Computed values

Within r²SCAN+rVV10, MgZnBeS3 (Cc) is found to have an average volume per atom of 18.5 Å3/atom. Within r2SCAN, Ca$_3$Fe$_4$Sn$_{12}$Sb (Ama2, no. 40) is found to have a theoretical density of 6.74 g/cm³, a cohesive energy per atom of 3.43 eV per atom and a N(E$_F$) of 0.449 per eV per atom. Within r²SCAN+rVV10, RhNbF$_8$ (P222$_1$, no. 17) is found to have a computed direct gap E$_g$^dir of 1.34 eV. Within r2SCAN, Zr$_5$Al$_3$C$_2$ (Cmcm, no. 63) (NM calculation) is found to have an E$_{form}$ of -0.71 eV per atom. rutile magnesium fluoride (P4$_2$/mnm, no. 136) was studied in derived from diffusion Monte Carlo on cohesion (with LDA's fixed nodes) and from the RPA on formation and cohesion (on r²SCAN's orbitals), where its RPA underestimation of the cohesive energy equals 0.23 eV per atom. MoMnRh$_6$ (P$\bar{6}$m2, no. 187) was studied in r²SCAN+rVV10, where its maximum local moment m$_{max}$ equals 3.75 μB, its spontaneous magnetization equals 0.00 T, its absolute DOS spin polarization at E$_F$ equals 0.00 % and its energy by which FM order is favored over the best competing order equals -155 meV per magnetic atom. Within r2SCAN, a Ni$_4$AlSi$_3$(0001) slab (P$\bar{6}$m2, no. 187) (NM calculation) is found to have a workfunction of 5.21 eV. Within r²SCAN+rVV10, ZnSi$_2$O$_5$ (Cmme, no. 67) is found to have a theoretical density of 2.87 g/cm³, a formation energy with respect to competing phases of 49 meV/atom and a cohesive energy per atom of 5.87 eV per atom.